DFT results

[HSE06 hybrid DFT] ordered InP0.375Sb0.625 in Cm, Cm order with 29% unlike pairs (remark: doubtful: it includes the strain energy of another functional's geometry): total energy minus that of the Cm configuration in which 54% of pairs are unlike = 8.034 meV atom⁻¹